Calculated properties

Task: estimate the optB88-vdW//rev-vdW-DF2 result for the SiHF3/Mo(110) adsorption system (remark: the same calculation in rev-vdW-DF2 missed its lab check; some starts fell apart, so it may be short-lived).
Answer: adsorption energy E_ads (negative = bound) -0.29 eV and reaction energy to form it from the gases HF, SiH4 and H2 -4.36 eV

Q: What does r2SCAN give for an In atom (neighbours O at 2.10, 2.14, 2.20, 2.28, 2.29 and 2.32 Å; nearest metal Zn at 3.01 Å; 3.93 Å from the defect) at an O vacancy (charge +1; the missing O was bonded to 1 In, 1 Ga and 2 Zn; nearest metals Ga at 1.9 Å, Zn at 2.3 Å, In at 2.4 Å, Zn at 2.4 Å and In at 3.6 Å) in InGaZnO4 (amorphous) (remark: not checked against measurements; a learned potential made the glass; it may ionize in a larger cell; this method's Ga and In couplings were 30 to 70% too small in two measured radicals; the isotropic part lacks core polarization; this form is never the stable one in HSE06)?
A: The A_iso(¹¹⁵In) is 84.4 MHz, the smallest-magnitude eigenvalue of the In-115 hyperfine matrix is 82.4 MHz, the principal hyperfine parameter Aii of ¹¹⁵In (second largest in magnitude) is 82.7 MHz and the ¹¹⁵In HFCC (largest-magnitude principal component) is 88.1 MHz.

Q: What does PBE0-D3(BJ) give for the gas-phase reaction Al(iPr-amd)(C2H5)2 → Al(C2H5)2 + iPr-amd (iPr-amd: N,N'-diisopropylacetamidinate) (remark: not checked against measurements)?
A: The 298 K enthalpy of reaction is 496.0 kJ/mol and the molar reaction entropy at 298 K, 1 bar is 218 J/(mol K).

Q: What does transition-state theory on r2SCAN+rVV10 give for the reaction O-[C3H9Si]* + Ru(EtCp)2 → O-Ru(EtCp)* + [C3H9Si]EtCp (Ru(EtCp)2 = bis(ethylcyclopentadienyl)ruthenium) at a full inhibitor layer of hexamethyldisilazane (bound by SiMe3(NHSiMe3) + H* → SiC3H9* + SiC3H11N; 0.7 per nm²) on amorphous SiO2 with a methylated surface, used as a model of SiOCH, having 2.8 Si-CH3 and 1.4 OH per square nanometer (1.45 nm² slab cell, gas phase at 10 Pa) (remark: not checked against measurements; from a constrained structure, not a true saddle; one patch of a glass that a learned potential made; the final products' energy is unknown; the slab may have a lower form; with estimated vibrations)?
A: The log10 of the net rate per site in s⁻¹ at 150 °C, ignoring competing reactions is -44.5, the log10 of the net rate per site in s⁻¹ at 250 °C, ignoring competing reactions is -36.2 and the log10 of the net rate per site in s⁻¹ at 350 °C, ignoring competing reactions is -30.6.

Task: estimate the r2SCAN ΔSCF on r2SCAN+rVV10 geometries result for an O atom (bonded to H and C, and to Ru of the surface; donating an H bond to O) of intact adsorbed MeOH on Ru(0001) surface with a 1/4 ML p(2×2) oxygen adlayer in hcp hollow sites (surface coverage 0.99 nm⁻²).
Answer: binding energy of the O 1s photoemission line (zero at the Fermi level, calibrated using one measured line) 533.25 eV

Q: What does r2SCAN+rVV10 give for the reaction N-H* + MoO2Cl2 → N-MoO2Cl* + HCl at a full inhibitor layer of 2,2,6,6-tetramethyl-3,5-heptanedione (enol) (bound by Hthd + NH2* → C11H19O2* + NH3; 1.7 per nm²) on amorphous Si3N4 with 4.3 NH2 and 4.3 NH per nm² (1.16 nm² cell) (remark: not checked against measurements; from a constrained structure, not a true saddle; its edge-sharing tetrahedra may be unusually reactive; one patch of a glass that a learned potential made; the slab has a lower form)?
A: The apparent activation energy relative to the separated reactants is 1.17 eV and the activation barrier from the adsorbed state is 1.58 eV.

Task: estimate the PBEsol ΔSCF on r2SCAN+rVV10 geometries result for a C atom (in C5H5Mg; bonded to H, 2 C and Mg; one of 5 alike) of the adsorbed product of the step Si-H* + MgCp2 → Si-Mg(C5H5)* + CpH on Si(100)-(2×1), with one H on each dimer atom (coverage 0.85 per nm²) (remark: not checked against measurements; the product may have lower forms).
Answer: C 1s core-level shift with respect to C bound to H, 2 C and Mg in gas-phase magnesocene -0.52 eV

Q: What does PBE0-D3(BJ)//ωB97X-D3(BJ) give for the gas-phase dissociation Sn(iPr)(NMe2)3 → Sn(iPr)(NMe2)2 + NMe2 (remark: not checked against measurements)?
A: The bond dissociation energy at 0 K is 2.32 eV.

Task: estimate the HSE06 on r2SCAN geometries result for an In atom (bonded to 6 O; 3.82 Å from the defect) at an O vacancy holding two H (charge +2; as one H on metal and a hydroxyl; the missing O was bonded to 1 In and 2 Zn; nearest metals Zn at 1.9 Å, In at 2.2 Å, Zn at 2.4 Å, In at 3.1 Å and Zn at 3.6 Å) in amorphous In-Ga-Zn oxide (In:Ga:Zn = 2:1:3) (remark: such values missed their lab check, which had only other elements; a learned potential made the glass).
Answer: QCC C_Q for In-115 -79 MHz

Task: estimate the r2SCAN result for 3C-SiC (F-43m) with N on 0.926% of the C sites (4.5×10²⁰ cm⁻³) (periodic array of neutral dopants, at the undoped r2SCAN lattice, no spin-orbit coupling) (remark: the same calculation in HSE06 missed its lab check).
Answer: computed change in the gap between the host-like VBM and CBM on doping -0.009 eV

Task: estimate the HSE06 on r2SCAN geometries result for an O atom (bonded to 3 In and 1 Zn; 2.61 Å from the defect) at an O vacancy (charge 0; the missing O was bonded to 3 In and 1 Zn; nearest metals In at 1.7 Å, Zn at 1.8 Å, In at 2.2 Å, In at 3.0 Å and In at 3.3 Å) in amorphous In-Zn-O with In:Zn = 2:1 (remark: such values missed their lab check; a learned potential made the glass; it may ionize in a larger cell).
Answer: ¹⁷O quadrupole coupling C_Q (eQV_zz/h) 2.01 MHz

Q: What does rev-vdW-DF2 give for CH3NH2/t-WSi2(112) (Si-terminated) (remark: this method missed its lab check)?
A: The adsorption energy E_ads (negative = bound) is -1.28 eV and the reaction energy to form it from the gases CH4, NH3 and H2 is -0.24 eV.

Task: estimate the PBEsol on r2SCAN geometries result for substitutional Cu on the Al sublattice at an anti-phase boundary on (112) in cubic nickel monoaluminide (NiAl) [Pm-3m] (1/2[11-1] translation across the fault plane) (remark: not checked against measurements).
Answer: segregation energy at the site closest to the fault plane (negative = bound) -0.397 eV

Q: What does scalar-relativistic r2SCAN give for the isolated neutral Hf–W diatomic system (zero of energy at infinitely separated atoms, lowest electronic state obtained) (remark: not checked against measurements)?
A: The E_int at R = 0.4 Å is 10120.4 eV, the E_int at R = 0.45 Å is 7052.2 eV, the E_int at R = 0.5 Å is 4960.6 eV, the E_int at R = 0.6 Å is 2519.1 eV, the E_int at R = 0.7 Å is 1345.4 eV and the E_int at R = 0.8 Å is 755.2 eV.

Task: estimate the ωB97M-V//ωB97X-D3(BJ) result for gaseous RuO3F2 (name: difluorotrioxoruthenium) (remark: not checked against measurements; spin-contaminated).
Answer: vertical ionization energy 13.07 eV and anion VDE 5.35 eV

Q: What does RPBE//rev-vdW-DF2 give for transfer of one H atom from adsorbed cyclo[CH2CH2CH2CH2CH2CH] to the surface, giving cyclo[CH2CH2CH2CH2CHCH]*, on the silicon-terminated (110) facet of Mo3Si (remark: not checked against measurements)?
A: The ΔEr (each adsorbed species calculated separately) is 0.83 eV.